DFT results

DFT (r2SCAN) predicts that CdSn3Se4(110) surface [P4/mmm] (5.9 Å film) has an ionization energy of 4.42 eV.

hybrid DFT (HSE06) predicts that orthorhombic perovskite SmRhO3(100) surface (5.7 Å film) has an ionization energy of 5.11 eV.

vdW-DF-cx predicts that Hg2Zn3S4Se(010) surface [Cm] (7.9 Å film) has an ionization energy of 5.68 eV.

DFT (r2SCAN) predicts that trigonal Na3InCl6(0001) surface (6.2 Å film) has an ionization energy of 7.13 eV.